Simulation summary

When an O atom (neighbours Zn at 1.86 Å (which has 3 O), Zn at 1.90 Å (4 O), In at 2.16 Å (6 O); 2.95 Å from the defect) at an O vacancy holding one H (charge -1; as H on metal; the missing O was bonded to 1 In and 2 Ga; nearest metals Ga at 1.6 Å, Ga at 1.8 Å, In at 2.3 Å, Zn at 3.2 Å and Zn at 3.2 Å) in a-InGaZnO4 (low density, 4.75 g/cc) is calculated with HSE06 ΔSCF on r2SCAN geometries (remark: not checked against measurements; a learned potential made the glass; metals trap two of the electrons, and in HSE06 such forms are almost never as stable as charge +1; without the cell's charged background, about 0.2 eV higher per unit of positive charge), the core-electron binding energy shift ΔCEBE of O 1s from the O mean in the defect-free film is -0.64 eV. We ran LAK ΔSCF on r2SCAN geometries on a hydroxyl's O at interstitial H (charge +1) in amorphous gallium-zinc oxide (1:5 Ga:Zn) (remark: a learned potential made the glass; without the cell's charged background, about 0.2 eV higher per unit of positive charge; some sites include a lasting rearrangement of the glass) and found that its ΔEB(O 1s) relative to the O average in the defect-free film (mean of 8 sites) is 1.70 eV, its Eb(O 1s, lowest of 8 sites) − Eb(O 1s, defect-free film mean) is 1.20 eV and its O 1s binding energy minus its mean over O atoms in the defect-free film, highest of 8 sites is 2.20 eV. When F at an interstitial site in α-quartz silicon(IV) oxide in P3_221 (charge -1, atom: O with 2 Si at 1.58 to 1.73 Å, 3.4 Å from the defect) is calculated with HSE06 ΔSCF on r2SCAN geometries (remark: such values missed their lab check), the ΔBE(O 1s) vs. defect-free bulk is -2.30 eV. When an O atom (bonded to 3 Hf at 2.04 to 2.14 Å; 6.0 Å into the monoclinic HfO2 from the interface) in a stack of monoclinic HfO2(001) on amorphous SiO2 is calculated with r2SCAN ΔSCF on HSE06 geometries (remark: atoms' shifts narrowly missed their lab check; one small model of the interface), the O 1s binding energy shift with respect to the average peak position within the monoclinic HfO2 is -0.20 eV. We ran PBEsol ΔSCF on r2SCAN+rVV10 geometries on an O atom (bonded to O, and to 2 Cu of the surface; one of 2 alike) of intact adsorbed O2 on clean Cu(111) (1.14 nm⁻² coverage) (remark: not checked against measurements) and found that its O 1s chemical shift from oxygen bonded to 2 H in the free H2O molecule, vacuum-referenced by adding the adsorbate-free surface's work function is -4.51 eV. We ran HSE06 ΔSCF on an O atom (bonded to 1 Si at 1.61 Å and 2 Zr at 2.11 to 2.27 Å; 0.4 Å into the amorphous SiO2 from the SiO2/ZrO2 interface nearest the channel's lower face) in a stack of ZrO2/SiO2 on a (001)-oriented silicon substrate (remark: atoms' shifts narrowly missed their lab check; one small model of the interface) and found that its O 1s XPS chemical shift referenced to the mean line in the interior of the amorphous SiO2 above the channel is -0.49 eV. We ran HSE06 ΔSCF on r2SCAN geometries on a complex of O at an interstitial site and a substitutional Ge impurity in diamond cubic elemental silicon (charge 0, atom: O with 2 Si at 1.61 Å, part of the defect) (remark: such values missed their lab check; one k-point can split like atoms by about 0.3 eV) and found that its ΔEB(O 1s) relative to O_i (q = 0) is 0.02 eV. We ran r2SCAN ΔSCF on r2SCAN+rVV10 geometries on an O atom (bonded to C and Al, and to Si of the surface) of intact adsorbed AlMe2(OiPr) on bare CoSi2(111), ending in a Si-Co-Si trilayer (coverage 0.91 per nm²) (remark: not checked against measurements; at best metastable, as a reacted form is lower) and found that its core-level O 1s binding-energy shift (relative to O bonded to C and Al in gaseous AlMe2(OiPr), after adding the adsorbate-free surface's work function) is 0.48 eV, its initial-state part of the O 1s shift (relative to O bonded to C and Al in gaseous AlMe2(OiPr), after adding the adsorbate-free surface's work function) is 2.96 eV and its final-state (screening) part of the O 1s shift (relative to O bonded to C and Al in gaseous AlMe2(OiPr), after adding the adsorbate-free surface's work function) is -2.48 eV. We ran r2SCAN ΔSCF on N replacing O in beta-gallium sesquioxide (charge +1, on the O site with 3 Ga at 1.84 to 1.94 Å, atom: O with 1 N at 1.56 Å and 3 Ga at 2.02 to 2.23 Å, 1.6 Å from the defect) (remark: such values missed their lab check) and found that its O 1s binding energy shift with respect to the corresponding site in the pristine bulk is 2.58 eV, its O 1s XPS chemical shift vs. the mean of all oxygen sites in the defect-free crystal is 2.70 eV, its initial-state term of ΔEB(O 1s) (defective minus perfect crystal, same site) is 3.11 eV and its screening contribution to the O 1s binding-energy shift with respect to the corresponding site in the pristine crystal is -0.53 eV. When an O atom (bonded to 1 Si at 1.59 Å and 1 Al at 1.78 Å with an angle of 132°; 2.7 Å from the defect's centre; 1.3 Å into the amorphous SiO2 from the interface) at an O vacancy (charge 0; 1.2 Å into the amorphous Al2O3 from the interface) in a stack of amorphous SiO2 capped with amorphous Al2O3 is calculated with HSE06 ΔSCF (remark: atoms' shifts narrowly missed their lab check; one small model of the interface), the O 1s core-level shift (CLS) referenced to the same atom in the defect-free cell is -0.36 eV. We ran r2SCAN ΔSCF on HSE06+D3(BJ) geometries on an O atom (bonded to 4 Hf at 2.09 to 2.43 Å; 2.6 Å from the defect's centre; 3.0 Å into the amorphous HfO2 from the interface) at an O dangling bond (backed by two Hf) (charge -1; 1.2 Å into the amorphous HfO2 from the interface) in a stack of a-HfO2 on monolayer MoS2 (remark: atoms' shifts narrowly missed their lab check; one small model of the interface) and found that its O 1s XPS peak shift toward higher binding energy from the average position inside the amorphous HfO2 before the defect is introduced is -0.36 eV. When an O atom (bonded to 2 Si at 1.61 to 1.64 Å with an angle of 148°; 2.6 Å from the defect's centre; 0.4 Å into the amorphous SiO2 from the interface) at interstitial H (charge +1; 0.2 Å into the Si from the interface) in a stack of SiO2/Si(001) stack (structure 2) is calculated with r2SCAN ΔSCF on HSE06 geometries (remark: atoms' shifts narrowly missed their lab check; one small model of the interface; includes a wider rearrangement of the stack; atoms move off their sites), the O 1s XPS peak shift toward higher binding energy from the average position inside the amorphous SiO2 before the defect is introduced is -0.30 eV. When an O atom (in C2H3O; bonded to C, and to Hf of the surface) of reacted acetic acid (split into C2H3O (on Hf and O) and OH (on Hf)) on pristine (001) facet of m-HfO2 (0.95 nm⁻² coverage) is calculated with r2SCAN ΔSCF on r2SCAN+rVV10 geometries (remark: not checked against measurements; the surface is metastable, as it has a lower form; other products may be lower), the O 1s BE shift (reference: O attached to C in AcOH vapor) is -0.05 eV, the ΔBE_initial(O 1s) vs. O bonded to C in AcOH(g) is 1.81 eV and the screening term in ΔEB(O 1s) relative to C-bound O in AcOH(g) is -1.86 eV. When an O atom (in C4H8O; bonded to C, and to Si of the surface) of reacted butanal (inserted into a surface Si-N bond) on amorphous Si3N4 (NH2: 4.3 nm⁻², NH: 4.3 nm⁻²) (0.86 nm⁻² coverage) is calculated with r2SCAN ΔSCF on r2SCAN+rVV10 geometries (remark: not checked against measurements; one small patch, and a learned potential made the glass; the surface is metastable, as it has a lower form; other products may be lower), the core-level O 1s binding-energy shift (relative to O bonded to C in gaseous butanal) is -2.89 eV, the initial-state part of the O 1s shift (relative to O bonded to C in gaseous butanal) is -1.07 eV and the final-state (screening) part of the O 1s shift (relative to O bonded to C in gaseous butanal) is -1.82 eV. We ran LAK ΔSCF on r2SCAN geometries on an O atom (neighbours Ga at 1.87 Å (which has 5 O), Ga at 1.92 Å (3 O), Zn at 1.93 Å (4 O); 3.07 Å from the defect) at an O vacancy (charge 0; the missing O was bonded to 3 Ga; nearest metals Ga at 1.6 Å, Ga at 1.7 Å, Ga at 2.4 Å, Ga at 2.8 Å and Zn at 3.1 Å) in amorphous gallium-zinc oxide (2:1 Ga:Zn) (remark: not checked against measurements; a learned potential made the glass; includes a lasting rearrangement of the glass) and found that its core-electron binding energy shift ΔCEBE of O 1s from the O mean in the defect-free film is -1.17 eV. When an O atom (bonded to H and O, and to Mg of the surface; donating an H bond to O; one of 2 alike) of intact adsorbed H2O2 on clean MgO(100) (0.71 nm⁻² coverage) is calculated with PBEsol ΔSCF on r2SCAN+rVV10 geometries (remark: not checked against measurements; less sure, as electrons probably drifted into a level that the hole pulls down), the O 1s XPS chemical shift vs. O bonded to both H and O in the free H2O2 molecule is -3.26 eV. When an O atom (bonded to 1 Si at 1.59 Å and 1 Hf at 1.99 Å with an angle of 140°; 2.5 Å into the amorphous SiO2 from the SiO2/HfO2 interface nearest the channel's lower face) in a stack of La-doped HfO2/SiO2/Si(001) is calculated with PBEsol ΔSCF on HSE06 geometries (remark: atoms' shifts narrowly missed their lab check; one small model of the interface), the O 1s XPS chemical shift referenced to the mean line in the interior of the amorphous SiO2 above the channel is -1.64 eV, the initial-state contribution to the O 1s core-level shift relative to the mean line position inside the amorphous SiO2 on the upper face of the channel is -1.08 eV and the O 1s BE shift due to final-state effects, relative to the average line inside the amorphous SiO2 layer on the upper side of the channel is -0.56 eV. We ran r2SCAN ΔSCF on r2SCAN+rVV10 geometries on an O atom (in CO; bonded to C) of the adsorbed product of the step Mo(CO)6 → Mo(CO)5* + CO* on clean Al(111) (0.91 nm⁻² coverage) (remark: not checked against measurements; the product may have lower forms) and found that its chemical shift ΔEb of the O 1s photoelectron line against C-bonded O in Mo hexacarbonyl vapour, on adding the substrate's work function before adsorption is -3.04 eV, its initial-state part of the O 1s shift (relative to O bonded to C in gaseous hexacarbonylmolybdenum, after adding the adsorbate-free surface's work function) is -0.04 eV and its final-state (screening) part of the O 1s shift (relative to O bonded to C in gaseous hexacarbonylmolybdenum, after adding the adsorbate-free surface's work function) is -3.00 eV. We ran r2SCAN ΔSCF on an O atom (bonded to 3 Hf at 2.13 to 2.18 Å and 1 La at 3.04 Å; bonded to the added La; 4.8 Å into the amorphous HfO2 from the electrode's outer plane) at La on Hf's site (2.9 Å into the amorphous HfO2 from the electrode's outer plane) in a stack of TiN(001)/a-HfO2/TiN(001) stack with 5.2 extra O atoms per nm² (remark: atoms' shifts narrowly missed their lab check; one small model of the interface; the stack has a lower, rebuilt form; includes a wider rearrangement of the stack; atoms move off their sites; the shift's zero is unsure by a few tenths of an eV) and found that its O 1s binding energy minus its average over sites 3 to 5.5 Å from the metal in amorphous HfO2 without the defect is 0.20 eV. When an O atom (of a hydroxyl; neighbours Ga at 2.05 Å (which has 5 O), Zn at 2.12 Å (5 O), In at 2.22 Å (5 O); H at 0.984 Å; 0.98 Å from the defect) at interstitial H (charge +1; as a hydroxyl; nearest metals Zn at 2.6 Å, Ga at 2.7 Å, Zn at 2.8 Å, Zn at 2.8 Å and In at 2.9 Å) in amorphous In-Ga-Zn-O (In:Ga:Zn = 5:1:6) is calculated with HSE06 ΔSCF on r2SCAN geometries (remark: a learned potential made the glass; without the cell's charged background, about 0.2 eV higher per unit of positive charge), the core-electron binding energy shift ΔCEBE of O 1s from the O mean in the defect-free film is 2.14 eV. We ran HSE06 ΔSCF on an O atom (bonded to 4 Al at 1.85 to 1.97 Å; 2.2 Å from the defect's centre; 2.6 Å into the amorphous Al2O3 from the interface at the Ga face (0001) of Al0.25Ga0.75N) at an O vacancy (charge 0; 0.8 Å into the amorphous Al2O3 from the interface at the Ga face (0001) of Al0.25Ga0.75N) in a stack of Al0.25Ga0.75N(0001) with an overlayer of Al2O3 (remark: atoms' shifts narrowly missed their lab check; one small model of the interface; the glass has partly ordered) and found that its O 1s core-level shift (CLS) referenced to the same atom in the defect-free cell is 0.31 eV. We ran PBEsol ΔSCF on r2SCAN+rVV10 geometries on an O atom (bonded to C, and to Si of the surface; O-C 1.26 Å, O-surface Si 1.81 Å) of intact adsorbed Mo(CO)6 on clean NiSi(010) surface (indexed in Pnma with b as the shortest axis) (0.89 nm⁻² coverage) (remark: not checked against measurements; the thin slab distorts; the surface is metastable, as it has a lower form; at best metastable, as a reacted form is lower; a bond of the surface opens) and found that its chemical shift ΔEb of the O 1s photoelectron line against C-bonded O in Mo hexacarbonyl vapour, on adding the substrate's work function before adsorption is -2.51 eV. When an O atom (neighbours Ga at 1.87 Å (which has 4 O), Zn at 1.92 Å (4 O), Zn at 2.05 Å (4 O), In at 2.27 Å (6 O); 3.22 Å from the defect) at interstitial H (charge -1; as H on metal; nearest metals Ga at 1.5 Å, In at 2.3 Å, Zn at 2.5 Å, Zn at 2.5 Å and Zn at 3.1 Å) in amorphous In-Ga-Zn-O (In:Ga:Zn = 1:1:4) is calculated with HSE06 ΔSCF on r2SCAN geometries (remark: not checked against measurements; a learned potential made the glass; usually not the lowest form at this charge; includes a lasting rearrangement of the glass; without the cell's charged background, about 0.2 eV higher per unit of positive charge), the core-electron binding energy shift ΔCEBE of O 1s from the O mean in the defect-free film is 0.45 eV. We ran PBEsol ΔSCF on HSE06 geometries on an O atom (bonded to 1 H at 0.97 Å and 3 Al at 1.98 to 2.10 Å; bonded to the added H; 1.7 Å into the amorphous Al2O3 from the interface) at an O vacancy with added 2 H (charge +4; 0.1 Å into the amorphous InGaZn4O7 from the interface) in a stack of amorphous Al2O3 on amorphous InGaZn4O7 (remark: atoms' shifts narrowly missed their lab check; one small model of the interface; includes a wider rearrangement of the stack; the passivant doesn't stay bonded at the defect; includes this model's interface dipole) and found that its O 1s XPS peak shift toward higher binding energy from the average position inside the amorphous InGaZn4O7 before the defect is introduced is 3.10 eV, its initial-state component of the O 1s binding-energy shift, referenced to the average peak position inside the pristine a-InGaZn4O7 is 1.65 eV and its final-state contribution to the O 1s core-level shift relative to the mean line inside defect-free amorphous InGaZn4O7 is 1.45 eV.